Compound, Symmetry, Case, Method, Remark, Substitution energy [eV]
15R-SiC, R3m, "B substituting for C (site 1 of 5), 1 in 20", PET-OMAD-S (machine-learned potential), -, 2.03
MoSeTe, P-6m2, "Cr_Mo (next to 6 Se), 1/8 substitution", MACE-MPA-0 (machine-learned potential), doubtful: it includes the strain energy of another functional's geometry, 1.15
Pt3Cd, Pm-3m, "Ga substituting for Cd, 1 in 8", PET-OMat-S (machine-learned potential), -, -0.92
PtSeTe, P3m1, "P_Se, 1/9 substitution", DFT (PBE), -, 0.36
ScCu2InO4, P-3m1, "Zr substituting for Sc, 1 in 4", PET-OMAD-S (machine-learned potential), -, 0.57
MgCaF4, P4/mmm, "Na_Ca, 1/4 substitution", DFT (PBE), -, 6.52
ordered WS0.5Se1.5, P3m1, "Sb_Se (site 2 of 3), 1/12 substitution", PBE+D3(BJ), -, 2.09
SiGe, R-3m, "As substituting for Ge (next to 4 Ge), 1 in 16", DFT (PBE), -, 0.44